Calculated properties

Task: estimate the r2SCAN, for one domain at 0 K result for orthorhombic Hg2BeTe3 (#36).
Answer: absolute value of the piezoelectric charge constant d33 along the c axis 0.7 pC/N

Q: What does r2SCAN+U, for one domain at 0 K give for melilite-type K2CoV2O7?
A: The absolute value of the piezoelectric charge constant d33 along the c axis is 0.0 pC/N.